Ge$_{4}$Sn$_{2}$S$_{3}$Se$_{3}$ [Cm]
functional: DFT-PBEsol
volume: 22.3 Å³ per atom